Computed values

According to GGA-PBE, ordered Na0.5Li0.5TaO3 (R3) has an E_form of -2.68 eV/atom.